Crystal & Symmetry & System & Theory & Density of states within about 0.2 eV of the Fermi level [states/eV per atom] & Mean Fermi velocity [10⁵ m/s] & Shear modulus (Hill average) [GPa] & Young's modulus (Hill average) [GPa] & Elastic constant C11 [GPa] & Elastic constant C12 [GPa] \\
\hline
ScS & No. 225 & cell parameters taken from LaS & LDA & 0.903 & 4.645 & 13.53 & 28.19 & 18.70 & 6.04 \\